monoclinic Ga2AlAg3O6 (space group C2/m) by HISS → calculated minimum vertical band gap 3.347 eV
monoclinic Cu2GeSTeSe (space group P2_1) by DFT-PBEsol (remark: doubtful: the gap is so narrow that the bands may be crossed or inverted) → calculated minimum vertical band gap 0.141 eV
rhombohedral HgCaO2 (space group R-3m) by DFT (LDA) → calculated minimum vertical band gap 2.877 eV
alpha-HgS, +0.75% uniaxial strain parallel to [0001] by PBEsol+D3(BJ) → calculated minimum vertical band gap 1.384 eV; vs experimental value: unstrained HgS (P3121): band gap 2.0 eV (red form)